Task: estimate the DFT-PBEsol result for TiWGe in P-62m, no. 189.
Answer: compression modulus 203 GPa